Calculated properties

crystal & system & method & work function [eV] \\
\hline
Ni$_{2}$AsSe$_{2}$ & atomically thin sheet, parallel-stacked bilayer, Se on top of As & rev-vdW-DF2 & 5.41 \\